Al2MnO4 spinel (space group Fd-3m, No. 227), Bi_Mn, 1-in-8 replacement / AM05 (remark: doubtful: it includes the strain energy of another functional's geometry) / substitution energy: 4.6 eV
trigonal AlBN2 (space group P3m1, No. 156) / HSE06 / computed bandgap energy: 5.4 eV
2H-S2Ta, 2D sheet, 4-layer stack / PBEsol / average DOS within approximately ±0.2 eV of the Fermi level: 0.733 states/eV per atom
hexagonal CsMgCl3 (space group P63/mmc), neutral Cl vacancy, 30-atom cell, from the pure elements / PBE / formation energy: 4.3 eV
hexagonal CTi2Zr (space group P63/mmc, No. 194) / PBEsol / enthalpy of formation: -0.5 eV per atom
Zr2HfGeO8 (space group I-4) / MACE-MPA-0 (machine-learned potential) / ΔH_mix relative to ZrGeO4 (I41/a) and ZrHfO4 (I41/a): -8.017 meV/atom
Ge2SeTe, 2D sheet / vdW-DF-cx / ionisation energy: 4.5 eV
full-Heusler Co2CrSi, (1 1 0) surface plane, 4.0 Å thin film / PBE / work function: 4.6 eV
monoclinic Al2As4GaP2Sb3 (space group Cm, No. 8) / PBEsol / mean bond length at the Ga site for 4-fold coordination: 2.449 Å / mean bond length at the Al site for 4-fold coordination: 2.452 Å
SnSi7 (space group C2/m) / r2SCAN / volume per atom: 22 Å3/atom
CdZnTe2 (space group R3m), (11-20) surface, 8.9 Å film / PBE0@PBE / electron affinity: 3.0 eV
triclinic AlGaIn6P8 (space group P1, No. 1) / MS2 (remark: doubtful: it includes the strain energy of another functional's geometry) / enthalpy of formation: -0.3 eV per atom
orthorhombic B2BeMg2O6 (space group Pnn2, No. 34) / MACE-MPA-0 (machine-learned potential) (remark: doubtful: the cell and its end members may not have kept one structure) / ΔH_mix relative to Mg3B2O6 (Pnnm) and Be3B2O6 (Pnnm): 67.29 meV/atom
MgSe2Zn, (11-20)-oriented film, around 8 angstroms thick, outermost selenium swapped out for oxygen / GLLB-SC / computed bandgap energy: 4.3 eV
rhombohedral MgO6Zn5 (space group R3, No. 146), v_O (q = 0) (site 4 of 4), supercell of 24 atoms / PBE / average outward displacement of the defect's nearest neighbors: -0.192 Å / maximum host-atom displacement Δr_max: 0.253 Å
trigonal MoN2V (space group P-3m1, No. 164), (10-10) surface plane, 9.6 Å thin film / r2SCAN / average DOS within approximately ±0.2 eV of the Fermi level: 0.477 states/eV per atom
CuPt-ordered AsIn2P, Ge_In (next to 1 As and 3 P), 1-in-14 replacement / PBEsol / cell parameter a: 4.220 Å / unit cell dimension c: 20.73 Å / doped-site bond distance d_avg, averaged over the 4 nearest neighbours: 2.451 Å / relative change in volume per atom: -0.633 %
Ni2MnIn (space group Fm-3m), (110) surface, 8.6 Å film / PW91 / net magnetization: 1.1 μB/atom
monoclinic Mo3SSe5 (space group Cm, No. 8), 2D sheet, 2-layer stack / HSE06@PBE / computed Eg^dir: 1.872 eV
α-quartz GeO2 (space group P3121, No. 152), N_O, 1-in-18 replacement / PBE (remark: doubtful) / computed widest band gap in the vicinity of the Fermi level: 1.363 eV / computed HOMO-LUMO energy gap ΔEHL: 1.287 eV; vs lab value: undoped GeO2 (hexagonal, quartz type, P3121): band gap = 6.6 eV
tetragonal NbRu2Ta (space group P4/mmm, No. 123) / optB86b-vdW / average DOS within approximately ±0.2 eV of the Fermi level: 0.870 states/eV per atom / ⟨vF⟩: 3.978 10⁵ m/s
monoclinic Co4HfSi4Zr (space group C2/m, No. 12) / MACE-MPA-0 (machine-learned potential) / bulk modulus K: 189 GPa
orthorhombic PdPtSi2 (space group Pmn21, No. 31) / PBEsol / cell parameter a: 3.559 Å / cell parameter along the b axis: 5.544 Å / unit cell dimension c: 5.967 Å / crystal density: 10.09 g/cm3 / mean NN distance: 2.423 Å / shortest interatomic distance: 2.414 Å
Bi-I, (0001) surface plane, 7.8 Å thin film / PBE (remark: doubtful: it includes the strain energy of another functional's geometry) / surface energy γ: 0.2 J m-2; vs lab value: Bi (phase not stated): mean surface energy = 0.55 J/m² (523 K, approximate value)